Within DFT (PBEsol), a neutral interstitial Li atom (Li_i) in AlBr4 [P-1] (30-atom supercell) is found to have a net spin moment of the cell of 1 μB and a largest spin moment on one atom of 0.479 μB.
Substitutional Bi on the Mn site (BiMn) in Cr2MnO6Sn [R3] (1 out of 4) was studied in DFT (PBEsol) (remark: doubtful: the moment doesn't fit the electron count, so bands are partly filled on this k-mesh), where its net spin moment of the cell equals 8.518 μB and its largest spin moment on one atom equals 4.094 μB.